Simulation summary

Calculations on Ir substituting for Mg in MgLa2GeO6 in R-3 (1 in 4) with r²SCAN+D3(BJ)-ATM yield a total spin moment per cell of 1 μ_B and a highest spin magnetic moment among all atomic sites of 0.633 μ_B.
With PBEsol, we obtain for a Pb-for-Al substitution in orthorhombic YAlO3 (1-in-8 replacement) a total spin moment per cell of 1 μ_B and a highest spin magnetic moment among all atomic sites of 0.206 μ_B.